First-principles data

- a free-standing (100) film of 12 cation layers cut from anatase (I41/amd) TiO2, bare: r2SCAN+rVV10 (remark: not checked against measurements; these methods wrongly put other TiO2 phases below rutile) energy with the rutile-structured bulk (P42/mnm) taken as zero 178.6 meV per cation, ΔE_bulk of the parent crystal vs. rutile (P42/mnm) -4.3 meV per cation